Computed values

formula; symmetry; method; enthalpy of formation [eV per atom]
K₂PdSiTe₄; I4/mcm; r2SCAN+rVV10; -0.69
Ca₃CdO₄; P4/nmm; r2SCAN+rVV10; -2.79
NiCu₃Ga; Cm; DFT-r2SCAN; -0.11
CdGaAlSiP₄; I4̄; DFT-r2SCAN; -0.42